Simulation summary

According to HSE06, a Ga atom (bonded to 1 O at 2.12 Å and 3 As at 2.42 to 2.57 Å; 1.0 Å into the In0.5Ga0.5As from the interface) in a stack of In0.5Ga0.5As(110)–Al2O3 interface structure (remark: one small model of the interface; the alloy is an ordered stand-in) has a q_IAO(Ga) in the ground state of 0.31 e.

According to LAK on r²SCAN geometries, an In atom (neighbours O at 2.05, 2.09, 2.13, 2.16 and 2.27 Å; nearest metal Ga at 2.88 Å; 3.35 Å from the defect) at an O vacancy holding two H (charge +1; as two H on metals; the missing O was bonded to 2 Ga and 2 Zn; nearest metals Ga at 1.8 Å, Zn at 2.1 Å, Ga at 2.7 Å, Zn at 3.0 Å and Zn at 3.6 Å) in amorphous InGaZnO4 of low density (5.24 g/cm³) (remark: a learned potential made the glass; the structure isn't a minimum in HSE06; the isotropic part lacks core polarization; this form is never the stable one in HSE06) has an isotropic ¹¹⁵In HFCC of -42.0 MHz, a smallest-magnitude principal value of the ¹¹⁵In hyperfine tensor of -40.4 MHz, a ¹¹⁵In hyperfine coupling tensor principal component (intermediate in magnitude) of -41.2 MHz and a largest-magnitude principal value of the ¹¹⁵In hyperfine tensor of -44.4 MHz.

According to RPBE ΔSCF on r²SCAN+rVV10 geometries, a C atom (in C8H8O2Ru; bonded to H, 2 C and Ru; one of 4 alike) of reacted tricarbonyl(1,3-cyclohexadiene)ruthenium (split into C8H8O2Ru (on W) and CO (on W)) on bare W(110) (coverage 0.88 per nm²) (remark: not checked against measurements; other products may be lower) has a core-level C 1s binding-energy shift (relative to C bonded to H, 2 C and Ru in gaseous Ru(chd)(CO)3, 1.43, 1.51 and 2.22 Å from its heavy neighbours, after adding the adsorbate-free surface's work function) of -1.66 eV.

According to HSE06, P_Ti in rutile (titanium dioxide) has a d_NN(P–O) at q = +1 of 1.71 Å, a displacement of P from the lattice site in charge state +1 of 0.00 Å, a d_NN(P–O) at q = 0 of 1.70 Å and a displacement of P from the lattice site in charge state 0 of 0.05 Å.

According to r²SCAN+rVV10 on rescaled rev-vdW-DF2 geometries, Ru in place of one Mo atom 4.0 Å below the stepped Mo(321) surface (remark: the same calculation in rev-vdW-DF2 missed its lab check on pure metals) has a substitution energy of Ru for Mo relative to bulk Ru and bulk Mo of 0.54 eV.

At the ωB97X-D3(BJ) level, gaseous GeH2Ph (name: dihydrido(phenyl)germanium) shows a zero point energy (ZPE) of 2.882 eV.

According to LAK on r²SCAN geometries, an O atom (bonded to 3 Ga; 3.94 Å from the defect) at an O vacancy holding one H (charge +1; as H on metal; the missing O was bonded to 3 Ga; nearest metals Ga at 1.7 Å, Ga at 1.8 Å, Ga at 2.2 Å, Ga at 3.5 Å and Ga at 3.5 Å) in amorphous Ga-Zn oxide (Ga:Zn = 5:1) (remark: such values missed their lab check; a learned potential made the glass) has a C_Q(¹⁷O) of 4.56 MHz.

According to a collision-limit estimate on ωB97M(2)//PBE0-D3(BJ), the gas-phase reaction AsH2(SiH3) → AsH2 + SiH3 (remark: not checked against measurements) has an upper bound on log10(k∞/s⁻¹) at 200 °C of -12.9, an upper bound on log10(k∞/s⁻¹) at 300 °C of -7.6 and an upper bound on log10(k∞/s⁻¹) at 400 °C of -3.9.

According to scalar-relativistic r²SCAN, a pair of neutral Kr and Ir atoms in vacuum (spin treatment: unrestricted, state: lowest found) has a N_α − N_β at R = 0.8 Å of 1, a N_α − N_β at R = 0.9 Å of 1, a N_α − N_β at R = 1 Å of 1, a N_α − N_β at R = 1.1 Å of 1, a N_α − N_β at R = 1.2 Å of 1 and a N_α − N_β at R = 1.3 Å of 1.

At the rev-vdW-DF2 level, the reaction B2H6(g) → 2 B(s) + 3 H2(g) (remark: not checked against measurements) shows a reaction energy without zero-point or thermal corrections of -0.13 eV, a free energy of reaction, ΔG_r, at 200 °C and a partial pressure of 1 bar for each gas of -1.41 eV, a free energy of reaction, ΔG_r, at 300 °C and a partial pressure of 1 bar for each gas of -1.61 eV and a free energy of reaction, ΔG_r, at 400 °C and a partial pressure of 1 bar for each gas of -1.82 eV.

At the PBEsol level, randomly located ruthenium vacancy defects (V_Ru) in Al3Ru2 [I4/mmm] (c = 6.0/100 per lattice site, or 15% relative to Ru sites only) shows a r.m.s. atomic displacement √⟨u²⟩ relative to the lattice sites of 0.09 Å and a largest principal strain against the perfect crystal at equal volume (in any cell, uncertain by up to 2 points) of 1.3 %.

According to transition-state theory on r²SCAN+rVV10, the reaction [C2H4S2]H* + MoCl5 → [C2H4S2]MoCl4* + HCl at a full inhibitor layer of 1,2-ethanedithiol (bound by ethanedithiol + NH2* → C2H5S2* + NH3; 3.4 per nm²), less one molecule per cell, on amorphous Si3N4 with 4.3 NH2 and 4.3 NH per nm² (1.16 nm² cell, gas at 10 Pa) (remark: not checked against measurements; its edge-sharing tetrahedra may be unusually reactive; one patch of a glass that a learned potential made; the reference layer relaxed to a lower form; the slab has a lower form; with estimated vibrations) has a log10(net TOF / s⁻¹) at 250 °C, without competing reactions of 4.1, a log10(net TOF / s⁻¹) at 400 °C, without competing reactions of 3.5 and a log10(net TOF / s⁻¹) at 550 °C, without competing reactions of 2.9.

According to rev-vdW-DF2, HCHO(a) → HCO(a) + H(a) on CoSi2(110)-Co/Si has a d(C–H) at the transition state for the bond being cleaved of 1.72 Å, a magnitude of the TS imaginary frequency with the slab atoms held fixed of 644 cm^-1, a net charge on the adsorbate at the saddle point (Bader partitioning) of -1.35 e and a ZPE difference between transition state and initial state of -0.18 eV.

According to r²SCAN on r²SCAN+rVV10 geometries, intact adsorbed iPrOH on clean Si(100)-p(2×2) surface with asymmetric dimers (surface coverage 0.85 nm⁻²) has a vacuum level with the adsorbate relative to that of the adsorbate-free surface of -1.03 eV.

According to CCSD(T)//ωB97X-D3(BJ), RuO(OH)⁺ formation from gas-phase RuO2(OH) (e⁻ + RuO2(OH) → RuO(OH)⁺ + O + 2e⁻) (remark: not checked against measurements; some of this molecule's thresholds have a large triples correction) has a thermochemical onset at 0 K of 13.23 eV.

At the PBEsol level, (Zn, Hf)-codoped w-AlN with Zn on 8.33% and Hf on 8.33% of cation sites ((0001) film, +1% epitaxial strain, one Al40Zn4Hf4N48 SQS supercell) (remark: the same calculation in r2SCAN+rVV10 missed its lab check) shows an electromechanical coupling coefficient k_t² of 12.7 %.